| compound | symmetry | case | functional | remark | result |
|---|---|---|---|---|---|
| isolated Cu adatom on Ru(0001) | - | - | r²SCAN+rVV10 | this method missed its lab check on metal adatoms | adsorption energy from the free atom (negative if bound) -3.644 eV |
| decomposition of surface-bound CO to atomic C and O on the silicon-terminated (10$\bar{1}$2) facet of NbSi$_{2}$ | - | - | harmonic transition-state theory on rev-vdW-DF2 | this method missed its lab check on barriers; the surface itself rearranges | log10 of the backward rate constant in s⁻¹ (300 °C, per site at unit coverages) -5.1 |
| SiMeCl3 adsorbed on bare C54-TiSi2(001) | - | coverage 0.64 per nm², intact | rev-vdW-DF2 | the thin slab distorts; the surface is metastable, as it has a lower form; at best metastable, as a reacted form is lower in r2SCAN+rVV10 | shortest bond from adsorbate Cl to surface Ti 2.73 Å |
| thermal-mode ALD of CoSi$_{2}$, step 1 CoCl$_{2}$, step 2 SiH$_{2}$Cl$_{2}$, on the Si-terminated CoSi$_{2}$(111) growth surface | - | doses: 10 Pa for 2 s then 100 Pa for 10 s, with 5 s purges | a mean-field microkinetic model on optB88-vdW//rev-vdW-DF2 (worse than guessing on published processes) | this model missed its lab check; growth from the precursor alone may be false; some by-products' volatility is assumed; saturation is unsure, as dense layers rebuild the surface; self-limited growth, off the film's composition; the amount may depend on the film's assumed reach | net Co growth per cycle (300 °C) 9.2 atoms/nm²; net Si growth per cycle (300 °C) 4.0 atoms/nm² |
| Pbcn GeO$_{2}$ (100) slab model (α-PbO$_{2}$ prototype, 4 cation layers, no substrate) | - | pristine surface, indexed using lattice parameters 4.3, 5.3 and 4.8 Å | r²SCAN+rVV10 | this method missed its lab check | change from the bulk in the spacing between cation layers 1 and 2 (counted from the surface, mean of both faces) -1.6 %; change from the bulk in the spacing between cation layers 2 and 3 (counted from the surface, mean of both faces) -0.5 % |
| substrate-free Hf$_{0.5}$Zr$_{0.5}$O$_{2}$ film 12 cation layers thick, cut parallel to the (110) plane of the tetragonal P42/nmc crystal | - | clean slab, Hf and Zr on alternating planes, indexed to a 3.6 × 3.6 × 5.2 Å bulk cell | one-shot HSE06 on r²SCAN+rVV10 orbitals and geometries | this method missed its lab check; it may have no barrier to the lower form; only metastable; the k-mesh can miss a band edge | ionisation energy (from the bulk band edge, face with the higher vacuum level) 8.87 eV; ionisation energy (from the bulk band edge, face with the lower vacuum level) 8.67 eV |
| reaction Rh(acac)(cod)* → Rh(CH3C(O)CHC(CH2)O)(cod)* + H* on Rh(111) precovered with 5.7 NH per nm² | - | 1.57 nm² cell, acac: acetylacetonate, cod: 1,5-cyclooctadiene | optB88-vdW//rev-vdW-DF2 | the same calculation in rev-vdW-DF2 missed its lab check on clean surfaces' barriers | activation barrier from the adsorbed reactant 1.63 eV |
| gas-phase reaction Mn(EtCp)2 + H2O → Mn(EtCp)(OH) + EtCpH | - | - | PBE0-D3(BJ) | not checked against measurements; the functionals disagree widely; a ground state's spin is unsure | reaction enthalpy at 298 K 11.6 kJ/mol; reaction entropy at 298 K and 1 bar 102 J/(mol K) |
| an adatom of Se on the Se face on free-standing monolayer MoSSe (Janus 2H) | - | - | rev-vdW-DF2 | not checked against measurements | binding energy of the free neutral atom to the sheet (positive if bound) 1.48 eV |
| Mo | Im$\bar{3}$m | Cd substituting for Mo at the (112) coherent twin boundary | PBEsol on r²SCAN geometries | not checked against measurements | segregation energy (on the site nearest the fault plane, negative if bound) -0.192 eV; segregation energy (on the lowest site near the fault, negative if bound) -0.243 eV |
| 4H-SiC | P63mc | F on C's site, 4H polytype, charge +2, spin 1/2, on the quasi-cubic site of C, about Cs symmetry, nucleus: Si with 4 C at 1.88 to 1.89 Å, 3.14 Å from the atom with the most spin | r²SCAN on HSE06 geometries | this charge is never the stable one | net spin on the atom (in its Voronoi cell) 0.017 electrons |
| the gas-phase dissociative electron attachment e⁻ + C2H5I → CH2ICH2⁻ (as loosely held pieces) + H | - | parent molecule: iodoethane | CCSD(T)//ωB97X-D3(BJ) | not checked against measurements | thermochemical threshold energy at 0 K 0.72 eV |